Simulation summary

| crystal | symmetry | theory | result |
|---|---|---|---|
| La2SnTe4 | C2/m, No. 12 | r2SCAN+rVV10 | closest Sn–Te contact distance 3.15 angstrom; closest La–Te contact distance 3.16 angstrom |
| CuZnAuF6 | C2/c | r2SCAN meta-GGA | closest Cu–F contact distance 1.89 angstrom; closest Zn–F contact distance 1.99 angstrom; closest Au–F contact distance 2.08 angstrom |